Calculated properties

* amorphous Ga-Zn mixed oxide with a molar Ga-to-Zn ratio of 5:1, Ga atom (with a share of the trapped electrons; neighbours O at 1.84, 1.90 and 1.96 Å; nearest metal Ga at 2.39 Å; 1.56 Å from the defect) at an O vacancy (charge 0; the missing O was bonded to 3 Ga; nearest metals Ga at 1.5 Å, Ga at 1.6 Å, Ga at 2.8 Å, Ga at 3.1 Å and Ga at 3.7 Å): LAK ΔSCF on r2SCAN geometries (remark: not checked against measurements; a learned potential made the glass) core-level Ga 2p binding-energy shift (relative to its element's mean in the defect-free film) -0.20 eV
* amorphous indium gallium zinc oxide with an atomic ratio of In:Ga:Zn = 2:3:1, Ga atom (with a share of the trapped electrons; neighbours O at 1.83, 1.90 and 1.90 Å; nearest metal In at 2.59 Å; 2.18 Å from the defect) at an O vacancy (charge 0; the missing O was bonded to 2 In, 1 Ga and 1 Zn; nearest metals In at 1.9 Å, Ga at 2.2 Å, Zn at 2.4 Å, In at 2.8 Å and Ga at 3.5 Å): r2SCAN ΔSCF (remark: not checked against measurements; a learned potential made the glass) core-level Ga 2p binding-energy shift (relative to its element's mean in the defect-free film) -1.01 eV
* amorphous In-Ga oxide (In:Ga = 1:5), Ga atom (neighbours O at 1.83, 1.84, 1.99 and 2.26 Å; H at 1.57 Å; nearest metal In at 3.05 Å; 1.57 Å from the defect) at interstitial H (charge -1; as H on metal; nearest metals Ga at 1.6 Å, In at 2.1 Å, Ga at 3.0 Å, Ga at 3.0 Å and Ga at 3.3 Å): LAK ΔSCF on r2SCAN geometries (remark: not checked against measurements; a learned potential made the glass; usually not the lowest form at this charge; without the cell's charged background, about 0.2 eV higher per unit of positive charge) core-level Ga 2p binding-energy shift (relative to its element's mean in the defect-free film) -0.54 eV
* gallium nitride (GaN), scandium-hydrogen pair (Sc_Ga–H_i), charge +1, atom: Ga with 4 N at 1.91 to 2.05 Å, 2.1 Å from the defect: PBEsol ΔSCF on r2SCAN geometries (remark: such values missed their lab check, which had only other elements) core-level Ga 2p binding-energy shift (relative to the perfect crystal) 0.76 eV
* GaN capped with SiO2 on its polar surfaces, Ga atom (bonded to 3 N at 1.93 to 1.94 Å; 1.9 Å from the defect's centre; 3.4 Å into the GaN from the interface at the Ga face (0001) of GaN) at an N vacancy (charge +1; 3.9 Å into the GaN from the interface at the Ga face (0001) of GaN) in a stack: PBEsol ΔSCF on HSE06 geometries (remark: atoms' shifts narrowly missed their lab check; one small model of the interface) core-level Ga 2p binding-energy shift (relative to the mean line inside the GaN without the defect) 0.40 eV, initial-state part of the Ga 2p shift (relative to the mean line inside the GaN without the defect) 0.79 eV, final-state (screening) part of the Ga 2p shift (relative to the mean line inside the GaN without the defect) -0.39 eV
* amorphous Ga2O3, Ga atom (with a share of the trapped electrons; neighbours O at 1.90, 1.93 and 1.97 Å; nearest metal Ga at 2.50 Å; 1.87 Å from the defect) at an O vacancy holding one H (charge -1; as H on metal; the missing O was bonded to 3 Ga; nearest metals Ga at 1.7 Å, Ga at 1.9 Å, Ga at 2.1 Å, Ga at 3.1 Å and Ga at 3.3 Å): HSE06 ΔSCF on r2SCAN geometries (remark: not checked against measurements; a learned potential made the glass; metals trap two of the electrons; includes a lasting rearrangement of the glass; without the cell's charged background, about 0.2 eV higher per unit of positive charge) core-level Ga 2p binding-energy shift (relative to its element's mean in the defect-free film) -0.27 eV
* amorphous indium gallium zinc oxide with an atomic ratio of In:Ga:Zn = 1:2:1, random atom, defects: none: LAK ΔSCF on r2SCAN geometries (remark: not checked against measurements; a learned potential made the glass) core-level Ga 2p binding-energy shift (relative to its element's mean in the defect-free film, mean over 16 sites) 0.11 eV, core-level Ga 2p binding-energy shift (relative to its element's mean in the defect-free film, lowest of 16 sites) -0.32 eV, core-level Ga 2p binding-energy shift (relative to its element's mean in the defect-free film, highest of 16 sites) 0.54 eV, scatter (1σ) of the core-level Ga 2p binding-energy shift (over 16 sites) 0.23 eV, core-level Ga 2p binding-energy shift (relative to its element's mean in the defect-free film, mean over the 11 sites where it's bonded to 4 O) 0.12 eV, core-level Ga 2p binding-energy shift (relative to its element's mean in the defect-free film, mean over the 5 sites where it's bonded to 5 O) 0.08 eV
* amorphous indium gallium zinc oxide with an atomic ratio of In:Ga:Zn = 1:4:1, Ga atom (neighbours O at 1.86, 1.86, 1.86 and 1.87 Å; nearest metal Ga at 2.86 Å; 2.34 Å from the defect) at an O vacancy (charge +2; the missing O was bonded to 1 In and 3 Ga; nearest metals Ga at 2.1 Å, Ga at 2.2 Å, Ga at 2.3 Å, In at 2.5 Å and Ga at 3.1 Å): r2SCAN ΔSCF (remark: not checked against measurements; a learned potential made the glass; includes a lasting rearrangement of the glass; without the cell's charged background, about 0.2 eV higher per unit of positive charge) core-level Ga 2p binding-energy shift (relative to its element's mean in the defect-free film) 0.45 eV
* amorphous In-Ga mixed oxide with a molar In-to-Ga ratio of 2:1, Ga atom (neighbours O at 1.82, 1.87, 1.95, 2.12 and 2.19 Å; nearest metal In at 3.06 Å), non-defective cell, melt-quench realization 3: r2SCAN ΔSCF (remark: not checked against measurements; a learned potential made the glass) core-level Ga 2p binding-energy shift (relative to its element's mean in the defect-free film) -0.04 eV
* commensurately strained Al0.25Ga0.75N on (0001) GaN, Ga atom (bonded to 1 H at 1.67 Å and 3 N at 1.92 to 1.93 Å; bonded to the added H; 0.9 Å into the GaN from the interface at the Ga face (0001) of GaN) at an N vacancy with added H (charge 0; 0.9 Å into the GaN from the interface at the Ga face (0001) of GaN) in a stack: r2SCAN ΔSCF on HSE06 geometries (remark: atoms' shifts narrowly missed their lab check; one small model of the interface; the alloy is an ordered stand-in) core-level Ga 2p binding-energy shift (relative to the mean line inside the GaN without the defect) 0.36 eV
* amorphous In-Ga mixed oxide with a molar In-to-Ga ratio of 1:1, metal atom (of those within 4 Å) whose 1s level changes most at interstitial H (charge +1): r2SCAN ΔSCF (remark: not checked against measurements; a learned potential made the glass; without the cell's charged background, about 0.2 eV higher per unit of positive charge; some sites include a lasting rearrangement of the glass) core-level Ga 2p binding-energy shift (relative to its element's mean in the defect-free film, mean over 13 sites where that is Ga) 0.30 eV, core-level Ga 2p binding-energy shift (relative to its element's mean in the defect-free film, lowest of 13 sites where that is Ga) -0.19 eV, core-level Ga 2p binding-energy shift (relative to its element's mean in the defect-free film, highest of 13 sites where that is Ga) 0.72 eV, core-level Ga 2p binding-energy shift (relative to its element's mean in the defect-free film, mean over the 8 sites where it's bonded to 4 O) 0.42 eV, core-level Ga 2p binding-energy shift (relative to its element's mean in the defect-free film, mean over the 5 sites where it's bonded to 5 O) 0.12 eV, core-level In 3d binding-energy shift (relative to its element's mean in the defect-free film, mean over 19 sites where that is In) 0.30 eV
* amorphous In-Ga mixed oxide with a molar In-to-Ga ratio of 1:2, Ga atom (neighbours O at 1.83, 1.83 and 1.84 Å; H at 1.68 Å; nearest metal Ga at 3.00 Å; 1.68 Å from the defect) at an O vacancy holding two H (charge +2; as one H on metal and a hydroxyl; the missing O was bonded to 3 Ga; nearest metals Ga at 2.0 Å, Ga at 2.1 Å, Ga at 2.3 Å, Ga at 2.8 Å and Ga at 3.1 Å): HSE06 ΔSCF on r2SCAN geometries (remark: not checked against measurements; a learned potential made the glass; without the cell's charged background, about 0.2 eV higher per unit of positive charge) core-level Ga 2p binding-energy shift (relative to its element's mean in the defect-free film) 0.36 eV
* amorphous Ga-Zn oxide (Ga:Zn = 2:1), Ga atom (with a share of the trapped electrons; neighbours O at 1.85, 1.93 and 2.05 Å; nearest metal Zn at 2.54 Å; 1.77 Å from the defect) at an O vacancy holding one H (charge -1; as H on metal; the missing O was bonded to 2 Ga and 2 Zn; nearest metals Ga at 1.8 Å, Zn at 2.1 Å, Zn at 2.1 Å, Ga at 2.4 Å and Ga at 3.3 Å): LAK ΔSCF on r2SCAN geometries (remark: not checked against measurements; a learned potential made the glass; metals trap two of the electrons; includes a lasting rearrangement of the glass; without the cell's charged background, about 0.2 eV higher per unit of positive charge) core-level Ga 2p binding-energy shift (relative to its element's mean in the defect-free film) -0.74 eV
* amorphous Ga-Zn mixed oxide with a molar Ga-to-Zn ratio of 1:1, Ga atom (with a share of the trapped electrons; neighbours O at 1.88, 1.90 and 1.99 Å; nearest metal Zn at 2.34 Å; 4.6 Å from the defect) at interstitial H (charge -1; as a hydroxyl; nearest metals Zn at 2.5 Å, Zn at 2.6 Å, Zn at 3.0 Å, Ga at 3.0 Å and Zn at 3.2 Å): HSE06 ΔSCF on r2SCAN geometries (remark: not checked against measurements; a learned potential made the glass; metals trap two of the electrons; without the cell's charged background, about 0.2 eV higher per unit of positive charge) core-level Ga 2p binding-energy shift (relative to its element's mean in the defect-free film) -0.73 eV
* Al2O3/Al0.25Ga0.75N(0001), Ga atom (bonded to 3 N at 1.90 to 1.92 Å and 1 F at 1.98 Å; bonded to the added F; 1.2 Å into the Al0.25Ga0.75N from the interface at the Ga face (0001) of Al0.25Ga0.75N) at an O vacancy with added F (charge +1; 0.8 Å into the amorphous Al2O3 from the interface at the Ga face (0001) of Al0.25Ga0.75N) in a stack: PBEsol ΔSCF on HSE06 geometries (remark: atoms' shifts narrowly missed their lab check; one small model of the interface; the glass has partly ordered) core-level Ga 2p binding-energy shift (relative to the mean line inside the Al0.25Ga0.75N without the defect) 0.98 eV, initial-state part of the Ga 2p shift (relative to the mean line inside the Al0.25Ga0.75N without the defect) 0.76 eV, final-state (screening) part of the Ga 2p shift (relative to the mean line inside the Al0.25Ga0.75N without the defect) 0.22 eV
* amorphous Al2O3 on amorphous In3GaZn2O8, Ga atom (bonded to 4 O at 1.81 to 1.86 Å; 3.4 Å from the defect's centre; 0.2 Å into the amorphous In3GaZn2O8 from the interface) at an O vacancy with added NH (charge +6; 0.6 Å into the amorphous In3GaZn2O8 from the interface) in a stack: HSE06 ΔSCF (remark: atoms' shifts narrowly missed their lab check; one small model of the interface; includes a wider rearrangement of the stack; an unsure alignment; atoms move off their sites; the passivant doesn't stay bonded at the defect) core-level Ga 2p binding-energy shift (relative to the mean line inside the amorphous In3GaZn2O8 without the defect) 0.66 eV